Simulation summary

Formula; Space group; System; Theory; Remark; Result; expt.
Sc4Ru2GaSn; R-3m, #166; Cd dopant on a Ga site (CdGa), 1 in 4; optB86b-vdW; -; density of states within about 0.4 eV of the Fermi energy 0.536 states/eV per atom; -
CoRh3Cu4Al8; Imm2, #44; -; PET-OMat-S (machine-learned potential); -; formation energy from the elements -0.61 eV per atom; -
LaScZn2(110) slab; P4/mmm, #123; 9.7 Å film; r2SCAN+SOC; doubtful; density of states within about 0.2 eV of the Fermi energy 1.035 states/eV per atom; -
RuIn3; -; (100) film, about 10 Å thick, with Tl for the outermost In; GGA-PBEsol; -; "density of states within about 0.2 eV of the Fermi energy 0.740 states/eV per atom; DOS spin polarization near EF 5.40 %; maximum local spin moment 0.447 μB"; -
Ba2Cu4SnGe3; C222, #21; Bi dopant on a Ge site (BiGe) (4-fold site), 1 in 9; r2SCAN meta-GGA; -; "lattice parameter a 6.313 angstrom; lattice constant b 6.339 angstrom; c-axis length 10.60 angstrom; mean dopant-site bond length (CN = 4) 2.851 angstrom; per-atom volume change ΔV/V0 2.178 %"; -
Y2Ni4GeAs3; P-4m2, #115; -; PBEsol+DMFT; -; "maximum PM-phase persistent d-shell moment 0.070 μB; instantaneous d-shell moment (maximum over sites) 0.986 μB"; -
Ba2Mg6Ge3; P31m; neutral Ba vacancy, 33-atom cell; optB88-vdW; -; density of states within about 0.4 eV of the Fermi energy 0.352 states/eV per atom; -
Cu4ZnSn; F-43m, #216; Ga dopant on a Sn site (GaSn), 1 in 4; r2SCAN+rVV10; -; density of states within about 0.4 eV of the Fermi energy 0.306 states/eV per atom; -
Hf2Ti2Se7Te; -; neutral Se monovacancy (VSe) (site 7 of 7) in a sheet, 36-atom cell; r2SCAN meta-GGA; -; density of states within about 0.4 eV of the Fermi energy 0.402 states/eV per atom; -
SrPd2In(10-10) slab; P63/mmc, #194; 7.9 Å film; r2SCAN+SOC; doubtful: it includes the strain energy of another functional's geometry; γ_surf 1.12 J m⁻²; -
Zr8C4O3; C2/m, #12; -; HSE06 hybrid DFT; -; density of states within about 0.4 eV of the Fermi energy 0.271 states/eV per atom; -
Li3NbO4; I-43m, #217; Au dopant on a Nb site (AuNb), 1 in 4; DFT-LDA; doubtful: it includes the strain energy of another functional's geometry; ΔE_sub 11.55 eV; -
Pd7SiAl8; Fd-3m, #227; far pair; r2SCAN+SOC; -; density of states within about 0.4 eV of the Fermi energy 0.255 states/eV per atom; -
Cu3Si; Pm-3m, #221; -; r2SCAN meta-GGA; -; V/N 11.6 Å³/atom; -
Sr2Ca2MgCdP4; Cm, #8; -; r2SCAN meta-GGA; -; "hole effective mass (harmonic mean over directions) 0.461 m₀; G_Hill 33.25 GPa; Hill Young's modulus EH 81.47 GPa; mixing enthalpy with respect to Cmc21 SrCaMgP2 and Cmc21 SrCaCdP2 -0.070 meV atom⁻¹; polycrystalline Poisson's ratio ν (Hill average) 0.225; polycrystalline longitudinal elastic wave velocity vl 5.232 km/s"; -
RbNaIrF6; P312, #149; neutral H interstitial defect (H_i), 27-atom cell, from the pure elements; DFT-LDA; doubtful: it includes the strain energy of another functional's geometry; E_f -0.76 eV; -
Pb7S4Se3; Cm, #8; -; r2SCAN meta-GGA; -; "lattice parameter a 7.422 angstrom; lattice constant b 4.286 angstrom; c-axis length 24.62 angstrom"; -
Y2CuAgSe4; Pm, #6; -; DFT-LDA; doubtful: it includes the strain energy of another functional's geometry; formation energy from the elements -1.20 eV per atom; -
Ag3AsO4; P-43n, #218; Zn dopant on an As site (ZnAs), 1 in 4; HSE06 hybrid DFT; -; density of states within about 0.4 eV of the Fermi energy 0.353 states/eV per atom; -
V3CrMn; C2/c, #15; Re dopant on a Mn site (Re_Mn), 1 in 6; PET-OMat-S (machine-learned potential); -; ΔE_sub -0.10 eV; -
NiRe2O8; P-3m1, #164; -; HSE06 hybrid DFT; -; total magnetic moment per atom 0.18 μ_B/atom; -
Nb4IrPd3Si4; Pm, #6; Ga dopant on a Si site (GaSi) (site 4 of 4), 1 in 8; SevenNet-l3i5 (machine-learned potential); -; ΔE_sub 0.89 eV; -
W3Mo3Cr2N8; P3m1, #156; Sn dopant on a Mo site (SnMo) (site 2 of 3), 16.7% Sn; OFR2; -; density of states within about 0.4 eV of the Fermi energy 0.465 states/eV per atom; -
Ag3BiSe4; P-43m; -; r2SCAN meta-GGA; -; V/N 28.3 Å³/atom; -
NaO2Br; P21/c, #14; neutral Br monovacancy (VBr), 32-atom cell; DFT-LDA; doubtful; calculated largest Eg near the Fermi energy 0.527 eV; -
antifluorite Mg2Ge; Fm-3m; -; r2SCAN meta-GGA; -; formation energy from the elements -0.35 eV per atom; formation enthalpy -115 kJ/mol (298 K, derived from thermodynamic data)
Ru4Ni(001) slab; Immm, #71; 13.1 Å film; SOGGA; doubtful: it includes the strain energy of another functional's geometry; γ_surf 3.28 J m⁻²; -
Sc2Pt2In; P4/mbm; (101) surface, 12.1 Å film; BEEF-vdW; doubtful: it includes the strain energy of another functional's geometry; γ_surf 1.33 J m⁻²; -
InGa2AlAs4; Pmm2; neutral Ga vacancy (site 3 of 3), 32-atom cell, from the pure elements; GGA-PBEsol; -; E_f 3.24 eV; -
LiAgIn4Se6I2; P1, #1; -; PBEsol+D3(BJ); doubtful; hole effective mass (harmonic mean over directions) 0.454 m₀; -
W2TiSi2C5; R3m, #160; In dopant on a Si site (InSi) (site 2 of 2), 1 in 8; r2SCAN+SOC; -; ΔE_sub 2.11 eV; -
K2Li2SnTe4; Fmm2, #42; -; GGA-PBEsol; without LO-TO splitting; top zone-centre optical mode 379 cm⁻¹; -